Simulation summary

## bare tetragonal SrTiO3(001), SrO-ended, ordered monolayer of the thiol C4H10S (R-SH → RS* + H*, R = butyl, H* on a surface anion), 3.3 molecules per nm², 1 per cell
rev-vdW-DF2 results
tail gauche bond count: 0 per cell
average number of bonds to the surface: 2 per molecule
mean molecule–substrate sulfur–strontium bond distance: 3.01 Å

## clean NiAl(110), ordered monolayer of the thiol C6H5F9S (R-SH → RS* + ½ H2, R = 1H,1H,2H,2H-perfluorohexyl), 3.46 molecules per nm², 2 per cell
rev-vdW-DF2 results
tail gauche bond count: 0 per cell
average number of bonds to the surface: 3 per molecule
mean molecule–substrate sulfur–nickel bond distance: 2.27 Å
mean molecule–substrate sulfur–aluminum bond distance: 2.70 Å